Calculated properties

gas-phase dissociation c-C4H2F4⁻ → C4H2F3⁻ (SMILES F[C]1C=CC1(F)F) + F, parent molecule: 3,3,4,4-tetrafluorocyclobutene by ωB97M-V//ωB97X-D3(BJ) (remark: not checked against measurements) -> 0 K dissociation energy 3.83 eV
gas-phase fragmentation of the AsHBr⁻ anion to AsH⁻ and atomic bromine by ωB97M-V//ωB97X-D3(BJ) (remark: not checked against measurements) -> 0 K dissociation energy 3.10 eV
gas-phase dissociation SnMe(NH2)2⁺ → SnMe(NH2) + NH2⁺ by ωB97M-V//ωB97X-D3(BJ) (remark: not checked against measurements) -> 0 K dissociation energy 6.43 eV
reaction NiCl$_2$(OH$_2$)⁺(g) → NiCl$_2$⁺(g) + H$_2$O(g) by ωB97M-V//ωB97X-D3(BJ) (remark: not checked against measurements; spin-contaminated; a ground state's spin is unsure) -> 0 K dissociation energy 2.00 eV
SH⁻ + As(SH) fragmentation channel of gas-phase As(SH)$_2$⁻ by ωB97M-V//ωB97X-D3(BJ) (remark: not checked against measurements) -> 0 K dissociation energy 2.02 eV
gas-phase dissociation MoMe(CO)⁺ → Mo(CO) + CH3⁺ by ωB97M-V//ωB97X-D3(BJ) (remark: not checked against measurements) -> 0 K dissociation energy 5.66 eV
the gas-phase dissociation Mg(SiH3)Cl⁺ → Mg(SiH3)⁺ + Cl by ωB97M-V//ωB97X-D3(BJ) (remark: not checked against measurements) -> 0 K dissociation energy 2.20 eV
dissociation of OsO$_2$F$_2$⁻ into OsOF$_2$ and O⁻ in the gas phase by ωB97M-V//ωB97X-D3(BJ) (remark: not checked against measurements) -> 0 K dissociation energy 6.00 eV
breakup of the free negative ion RhOCl2⁻ into RhCl2 and O⁻ fragments by ωB97M-V//ωB97X-D3(BJ) (remark: not checked against measurements; unsure, as CCSD(T) disagrees) -> 0 K dissociation energy 5.27 eV
the gas-phase dissociation GeH2Cl2⁺ → GeH2Cl⁺ + Cl by ωB97M-V//ωB97X-D3(BJ) (remark: not checked against measurements) -> 0 K dissociation energy 1.11 eV
the gas-phase dissociation PtO⁻ → Pt + O⁻ by ωB97M-V//ωB97X-D3(BJ) (remark: not checked against measurements; unsure, as CCSD(T) disagrees; includes a large, rough spin-orbit shift; a ground state's spin is unsure) -> 0 K dissociation energy 4.30 eV
the gas-phase dissociation SiO(OH)⁺ → Si(OH) + O⁺ by ωB97M-V//ωB97X-D3(BJ) (remark: not checked against measurements) -> 0 K dissociation energy 10.32 eV